[HSE06 on r2SCAN geometries] amorphous InGaZnO4 of low density (5.53 g/cm³), In atom (bonded to 6 O; to 5 O without the defect; 2.69 Å from the defect) at interstitial H (charge -1; as a hydroxyl; nearest metals In at 2.5 Å, In at 2.7 Å, Ga at 2.9 Å, In at 3.0 Å and Ga at 3.0 Å) (remark: such values missed their lab check, which had only other elements; a learned potential made the glass; it may ionize in a larger cell; metals trap two of the electrons, and in HSE06 such forms are almost never as stable as charge +1): ¹¹⁵In quadrupolar coupling constant C_Q = -332 MHz
[HSE06 on r2SCAN geometries] amorphous 5:1:6 indium-gallium-zinc oxide, In atom (bonded to 5 O at 2.12 to 2.23 Å), defect-free, melt-quenched sample 4 (remark: such values missed their lab check, which had only other elements; a learned potential made the glass): ¹¹⁵In quadrupolar coupling constant C_Q = 100 MHz
[LAK on r2SCAN geometries] amorphous 10:1:1 indium-gallium-zinc oxide, In atom (bonded to 5 O at 2.06 to 2.21 Å) (the highest in coupling of 3 such), defect-free, melt-quenched sample 1 (remark: such values missed their lab check, which had only other elements; a learned potential made the glass; the sign means little, as η is near 1): ¹¹⁵In quadrupolar coupling constant C_Q = 256 MHz
[HSE06 on r2SCAN geometries] amorphous 4:1:1 indium-gallium-zinc oxide, In atom (bonded to 5 O; to 6 O without the defect; 2.22 Å from the defect) at an O vacancy (charge +2; the missing O was bonded to 3 In and 1 Ga; nearest metals In at 2.2 Å, In at 2.4 Å, Ga at 2.6 Å, In at 2.8 Å and In at 3.8 Å) (remark: such values missed their lab check, which had only other elements; a learned potential made the glass; the sign means little, as η is near 1): ¹¹⁵In quadrupolar coupling constant C_Q = 141 MHz
[LAK on r2SCAN geometries] indium gallium oxide (amorphous, 3 In per 1 Ga), In atom (bonded to 5 O and 1 H; to 5 O without the defect; 2.04 Å from the defect) at an O vacancy holding one H (charge +1; as H on metal; the missing O was bonded to 3 In; nearest metals In at 2.0 Å, In at 2.1 Å, In at 2.2 Å, In at 3.7 Å and In at 3.7 Å) (remark: such values missed their lab check, which had only other elements; a learned potential made the glass; the sign means little, as η is near 1): ¹¹⁵In quadrupolar coupling constant C_Q = -343 MHz